{"formula": "La₈Al₂Ge", "sg": "C2/m", "xc": "r²SCAN", "ε″ (interband, 0.5 eV)": 86, "ε″ (interband, 0.75 eV)": 55, "ε″ (interband, 1 eV)": 44, "ε″ (interband, 1.25 eV)": 35, "ε″ (interband, 1.5 eV)": 32, "ε″ (interband, 2 eV)": 24}
{"formula": "Cr₅Ga", "sg": "Cmmm", "xc": "r²SCAN", "ε″ (interband, 0.5 eV)": 14, "ε″ (interband, 0.75 eV)": 23, "ε″ (interband, 1 eV)": 29, "ε″ (interband, 1.25 eV)": 39, "ε″ (interband, 1.5 eV)": 32, "ε″ (interband, 2 eV)": 20}
{"formula": "Sc₂Ni₂Zn", "sg": "Immm", "xc": "r²SCAN", "ε″ (interband, 3 eV)": 15, "ε″ (interband, 5 eV)": 6.5}
{"formula": "Mg₁₅Ga", "sg": "P-6m2", "xc": "r²SCAN", "ε″ (interband, 0.5 eV)": 164, "ε″ (interband, 0.75 eV)": 112, "ε″ (interband, 1 eV)": 85, "ε″ (interband, 1.25 eV)": 53, "ε″ (interband, 1.5 eV)": 28, "ε″ (interband, 2 eV)": 10}
{"formula": "Mg₃Ga₅", "sg": "Cmcm", "xc": "r²SCAN", "ε″ (interband, 3 eV)": 21, "ε″ (interband, 5 eV)": 3.3}
{"formula": "Mg₃W₂Al₁₈", "sg": "Fd-3m", "xc": "r²SCAN", "ε″ (interband, 3 eV)": 24, "ε″ (interband, 5 eV)": 6.9}
{"formula": "MgZr₅Zn₄", "sg": "P4/mmm", "xc": "r²SCAN", "ε″ (interband, 3 eV)": 15, "ε″ (interband, 5 eV)": 6.3}
{"formula": "BaCaGe₃", "sg": "Cmcm", "xc": "r²SCAN", "ε″ (interband, 0.5 eV)": 13, "ε″ (interband, 0.75 eV)": 16, "ε″ (interband, 1 eV)": 15, "ε″ (interband, 1.25 eV)": 14, "ε″ (interband, 1.5 eV)": 15, "ε″ (interband, 2 eV)": 14}
{"formula": "RhIrGa₂", "sg": "P4/mmm", "xc": "r²SCAN", "ε″ (interband, 0.5 eV)": 12, "ε″ (interband, 0.75 eV)": 20, "ε″ (interband, 1 eV)": 26, "ε″ (interband, 1.25 eV)": 24, "ε″ (interband, 1.5 eV)": 16, "ε″ (interband, 2 eV)": 16}
{"formula": "Sc3IrCu", "sg": "Cmcm", "xc": "r²SCAN", "ε″ (interband, 0.5 eV)": 54, "ε″ (interband, 0.75 eV)": 55, "ε″ (interband, 1 eV)": 37, "ε″ (interband, 1.25 eV)": 24, "ε″ (interband, 1.5 eV)": 16, "ε″ (interband, 2 eV)": 10}
{"formula": "MgTiRuRh", "sg": "F-43m", "xc": "r²SCAN", "ε″ (interband, 0.5 eV)": 50, "ε″ (interband, 0.75 eV)": 34, "ε″ (interband, 1 eV)": 13, "ε″ (interband, 1.25 eV)": 12, "ε″ (interband, 1.5 eV)": 25, "ε″ (interband, 2 eV)": 17}
{"formula": "Pd₈Ga₂Al", "sg": "C2/m", "xc": "r²SCAN", "ε″ (interband, 3 eV)": 10, "ε″ (interband, 5 eV)": 5.9}
{"formula": "Mg2PdPt", "sg": "Cmmm", "xc": "r²SCAN", "ε″ (interband, 3 eV)": 8.5, "ε″ (interband, 5 eV)": 4.5}
{"formula": "Ba₃In₂Ga₂", "sg": "C2/m", "xc": "r²SCAN", "ε″ (interband, 0.5 eV)": 28, "ε″ (interband, 0.75 eV)": 26, "ε″ (interband, 1 eV)": 20, "ε″ (interband, 1.25 eV)": 19, "ε″ (interband, 1.5 eV)": 18, "ε″ (interband, 2 eV)": 13}
{"formula": "Y₂Sc₂BiSb", "sg": "I4mm", "xc": "r2SCAN+rVV10", "ε″ (interband, 3 eV)": 13, "ε″ (interband, 5 eV)": 9.7}
{"formula": "Cu₆AuZn₅", "sg": "Immm", "xc": "r²SCAN", "ε″ (interband, 3 eV)": 9.7, "ε″ (interband, 5 eV)": 5.6}